Within HSE06+BSE, SrTiV₂O₈ [P3̄m1] is found to have a binding energy of the lowest direct exciton of 0.716 eV and a refractive index at 589 nm with excitons of 2.319.
Within TASK, C5H4N2O3Se2 [P-1] is found to have a mean electron mass of 2.95 m_e.
Within SevenNet-0 (machine-learned potential), TiTa₂W₆ [P3̄1m] (remark: without LO-TO splitting) is found to have a top optical phonon of 228 cm-1.
Pb₂ZnGe₂O₇ [P4̄2₁m] (pressurized to 3 GPa) was studied in SevenNet-0 (machine-learned potential), where its volume equals 15.2 Å³/atom.
Within DFT-PBEsol, Cs₂TlCl₃ [Immm] is found to have a mean electron mass of 0.67 m_e.
ThCu₂As₂ [P3̄m1] was studied in DFT (r2SCAN) (remark: doubtful: the cell is unstable against strain in DFT), where its elastic constant C44 equals 1.84 GPa and its Poisson's ratio (Hill average) equals 0.404.
Ag₂MgSnSTe₃ [Cc] was studied in PET-OMAD-S (machine-learned potential), where its energy of formation equals -0.31 eV/atom.
Within DFT (r2SCAN), W₂CrMn₃ [R3̄m] (remark: doubtful) is found to have a lowest optical phonon at the zone centre (negative if imaginary) of 124.1 cm⁻¹.